formula  symmetry  system  method  net magnetization [μ_B/atom]
CrSnO₄  I-4m2, #119  (100) surface, 7.6 Å film  HISS  0.3